We ran r2SCAN+rVV10 with HSE06 band edges on I4/mmm In(110) on Pnma CaH2(100) (remark: this method failed a lab check: a barrier's change between two metals on one substrate) and found that its electron Schottky barrier is 1.76 eV and its hole Schottky barrier is 2.37 eV.
When GaSb(110) covered by YPt2(110) is calculated with r2SCAN+rVV10 with HSE06 band edges (remark: this method failed a lab check: a barrier's change between two metals on one substrate), the electron Schottky barrier is 0.600 eV and the hole Schottky barrier is 0.0148 eV.
We ran r2SCAN+rVV10 with HSE06 band edges on Cs2O(0001) covered by La2BiO2(101) (remark: this method failed a lab check: a barrier's change between two metals on one substrate) and found that its electron Schottky barrier is 0.615 eV and its hole Schottky barrier is 1.65 eV.
When SrO(100) covered by ThN(100) is calculated with r2SCAN+rVV10 with HSE06 band edges (remark: this method failed a lab check: a barrier's change between two metals on one substrate), the electron Schottky barrier is 0.259 eV and the hole Schottky barrier is 4.52 eV.
When hexagonal Si3N4(10-10) covered by Al(110), fit 2 is calculated with r2SCAN+rVV10 with HSE06 band edges (remark: this method failed a lab check: a barrier's change between two metals on one substrate), the electron Schottky barrier is 2.73 eV and the hole Schottky barrier is 3.06 eV.
We ran r2SCAN+rVV10 with HSE06 band edges on hexagonal GaN(10-10) covered by PtSe2(0001), fit 3 (remark: this method failed a lab check: a barrier's change between two metals on one substrate) and found that its electron Schottky barrier is 1.68 eV and its hole Schottky barrier is 1.52 eV.
When P63/mmc Zn(0001) on Fm-3m MgO(100) is calculated with r2SCAN+rVV10 with HSE06 band edges (remark: this method failed a lab check: a barrier's change between two metals on one substrate), the electron Schottky barrier is 3.46 eV and the hole Schottky barrier is 3.23 eV.
We ran r2SCAN with HSE06 band edges on the WC/InGaAs2(110) contact (remark: this method failed a lab check: a barrier's change between two contacts on one III–V crystal; this method failed a lab check: a barrier's change between two nitrides or other such compounds on Si or Ge) and found that its electron Schottky barrier is -0.325 eV and its hole Schottky barrier is 0.843 eV.